According to r2SCAN, harmonic, HfTaP2 in #194 has a r2SCAN wavenumber of the lowest Γ-point optical phonon (negative when imaginary) of 63 cm-1, a frequency of the top phonon branch at Γ at the r2SCAN level, ignoring LO-TO splitting of 388 cm-1, a lowest phonon frequency at cell-doubling wave vectors from r2SCAN (negative values denote imaginary modes) of 30 cm-1, a frequency of the leading phonon instability in r²SCAN (negative, 0 if no mode is unstable) of 0 cm-1, a highest phonon frequency calculated with r2SCAN of 391 cm-1 and an avg. phonon freq. (DFT, r2SCAN) of 211 cm-1.